First-principles data

aluminum nitride (AlN), P_i by DD-RSH-CAM (remark: a lower state may be missing; a charge may not be stable; the guest may have taken a host atom's site; this method missed its lab check) => lowest stable charge state -3 e
underdense amorphous InGaZnO4 of density 5.53 g/cm³, O atom (neighbours Zn at 1.95 Å (which has 4 O), Zn at 2.11 Å (4 O), In at 2.11 Å (6 O), In at 2.13 Å (5 O); 2.34 Å from the defect) at interstitial H (charge -1; as H on metal; nearest metals Zn at 1.6 Å, Zn at 1.7 Å, Zn at 2.9 Å, Zn at 3.1 Å and In at 3.3 Å) by LAK ΔSCF on r2SCAN geometries (remark: not checked against measurements; a learned potential made the glass; usually not the lowest form at this charge; without the cell's charged background, about 0.2 eV higher per unit of positive charge) => core-electron binding energy shift ΔCEBE of O 1s from the O mean in the defect-free film -0.33 eV
iridium (Ir) in Fm-3m, F_i, HF and H2 partial pressures of 1 bar each, compound formation neglected by r²SCAN (remark: not checked against measurements) => log10 of the equilibrium concentration of dissolved F in atoms per host atom at 100 °C -97.2, log10 of the equilibrium concentration of dissolved F in atoms per host atom at 400 °C -56.0, log10 of the equilibrium concentration of dissolved F in atoms per host atom at 800 °C -36.8
neutral Ga–As bond hydrolysis in Ga(OH)2(H2O)–AsH2 (GaAs cluster model) in water, extra explicit H2O: 4, medium: pure water, reaction: hydrolysis by ωB97M-V/SMD//B3LYP-D4 (remark: this method missed its lab check; includes the metal's uptake of water; the metal may hold too few waters) => Gibbs free energy of the reactant complex relative to the separated reactants at 25 °C -4.8 kJ/mol, free energy of activation for step 1 (hydrogen transfer) relative to the separate reactants at 25 °C 76.4 kJ/mol, ΔG of INT relative to isolated reactants at 25 °C (bond uncleaved, no new non-water ligand on the metal) 34.1 kJ/mol, free energy of the product complex with respect to the isolated reactants at 25 °C 6.9 kJ/mol
clean Mo(110) surface, TaCl5 adsorbed, 1.12 nm² supercell by r2SCAN+rVV10 => shortest Ta–Mo distance between the molecule and the surface (Ta in the molecule, Mo in the surface) 2.76 Å, shortest Cl–Mo distance between the molecule and the surface (Cl in the molecule, Mo in the surface) 2.46 Å, maximum fractional increase in the molecule's Ta-Cl bond length upon adsorption 13 %, Q_Bader(adsorbate) -1.38 e
Rh(111) surface with a 2,4-pentanedionate adlayer, 1.01 nm² cell, acac: acetylacetonate by rev-vdW-DF2 => work function at a coverage of 1.0 per nm² 4.74 eV, Bader net charge per adsorbed species (mean) at 1.0/nm² -0.73 e, work function at a coverage of 2.0 per nm² 4.39 eV, Bader net charge per adsorbed species (mean) at 2.0/nm² -0.77 e, work function at a coverage of 3.0 per nm² 3.52 eV, Bader net charge per adsorbed species (mean) at 3.0/nm² -0.65 e
the aqueous cleavage of the Si-N bond of Si(OH)3-NHBH2 (a cluster model of SiBN) by OH⁻, 3 further explicit waters, etchant at 1 mol/L, associative path by ωB97M-V/SMD//B3LYP-D4 (remark: this method missed its lab check) => electronic energy of the reactant complex relative to the isolated reactants -88.1 kJ/mol, electronic energy of the first transition state (Si-O bond formation) relative to the separated reactants -35.9 kJ/mol, E_elec rel. to isolated reactants (INT, adduct) -72.8 kJ/mol, ΔE(TS2, Si–N cleavage + H transfer) vs. separated reactants -22.4 kJ/mol, electronic energy ΔE of the product complex referenced to the free reactants -122.8 kJ/mol
a-Al2O3 with OH coverage of 7.2 nm⁻², C atom (bonded to 3 H and Al; one of 2 alike) of intact adsorbed AlMe2(OiPr), θ = 0.90 nm⁻² by r2SCAN+rVV10 (remark: one small patch, and a learned potential made the glass; the surface is metastable, as it has a lower form; a bond of the surface opens) => smallest bond length d(C–H) 1.09 Å, distance from C to its farthest bonded H neighbor 1.10 Å, internuclear distance of the carbon-aluminum bond 1.96 Å, Δz above the uppermost heavy atom of the adsorbate-free surface 0.9 Å
dissociative ionization of gaseous RuOBr3 into RuOBr2 + Br⁺ + 2 e⁻ by electron impact by r2SCAN-D4//ωB97X-D3(BJ) (remark: not checked against measurements; a ground state's spin is unsure) => Eth (thermochemical, 0 K) 14.12 eV
the aqueous equilibrium [Zr(H2O)8]⁴⁺ + Cl⁻ ⇌ [ZrCl(H2O)7]³⁺ + H2O by ωB97M-V/SMD//B3LYP-D4 with no outer waters (remark: this method missed its lab check; the method's mean absolute error on like measurements is 8.1 log units) => binding constant expressed as log10 K at 25 °C 7.5, ΔrG⦵(25 °C) -42.6 kJ/mol
amorphous multicomponent oxide with In, Ga and Zn cations in a mole ratio of 1:2:1, O atom (of a hydroxyl; neighbours Ga at 2.15 Å (which has 5 O), In at 2.19 Å (6 O), In at 2.27 Å (3 O); H at 0.969 Å; 0.97 Å from the defect) at interstitial H (charge -1; as a hydroxyl; nearest metals In at 2.6 Å, Ga at 2.6 Å, In at 2.6 Å, Ga at 2.9 Å and Ga at 3.3 Å) by LAK ΔSCF on r2SCAN geometries (remark: a learned potential made the glass; metals trap two of the electrons, and in HSE06 such forms are almost never as stable as charge +1; includes a lasting rearrangement of the glass; without the cell's charged background, about 0.2 eV higher per unit of positive charge) => core-electron binding energy shift ΔCEBE of O 1s from the O mean in the defect-free film 1.58 eV
Al3Sc in Pm-3m, L12 structure, in tension along [111], other stresses relaxed by r²SCAN => true axial stress σt under 1% tensile strain 1.93 GPa, true axial stress σt under 2.5% tensile strain 4.51 GPa, true axial stress σt under 5% tensile strain 8.11 GPa, true axial stress σt under 7.5% tensile strain 10.9 GPa, true axial stress σt under 10% tensile strain 13.2 GPa, true axial stress σt under 12.5% tensile strain 14.9 GPa